When a Nb₂W₄Mo₃(0001) slab [#164] (d_slab = 8.2 Å) is calculated with PET-OMAD-S (machine-learned potential), the surface energy γ is 3.18 J/m^2.
When Pd₂CdIn₅ [#38] is calculated with r2SCAN, the mean atomic volume is 21.5 Å³ per atom.
When a neutral oxygen monovacancy (site 3 of 8) in HfTiSi₂O₈ [#8] (36 atoms/cell) is calculated with GAM, the net spin magnetic moment per cell is 2 μB.
We ran r2SCAN on the (100) surface of Ag2GaAl6 [C2/m] (16.9 Å film) and found that its nearest-neighbor distance averaged over all atoms is 2.778 Å, its z_max − z_min of the slab's atomic positions is 15.37 Å and its smallest interatomic separation is 2.738 Å.
When an antimony dopant on a molybdenum site (next to 4 S and 2 Se) in MoVS₃Se [#1] (site fraction 1/4) is calculated with HSE06+D3(BJ) (remark: doubtful: it includes the strain energy of another functional's geometry), the substitution energy E_sub is 4.69 eV.
We ran HSE06 on Fr₄HgP₂ [#12] and found that its mean atomic volume is 47.8 Å³ per atom.
When a DyCd(110) slab [#221] (d_slab = 13.1 Å) is calculated with PBEsol, the surface energy γ is 0.72 J/m^2.
When a palladium dopant on a platinum site in NbMo₅Pt₂ [#115] (site fraction 1/8) is calculated with MACE-MPA-0 (machine-learned potential), the substitution energy E_sub is 0.79 eV.